First-principles data

Task: estimate the rev-vdW-DF2 result for Pb2SnS3 (Amm2) (remark: doubtful).
Answer: harmonic average of the effective mass of holes over crystal directions 0.422 m_0

Q: What does r2SCAN give for SnCd3Se4 (I4/mmm) (-1% biaxial strain in the (001) plane)?
A: The lattice strain Δd/d0 of the (001) planes is 0.674 %.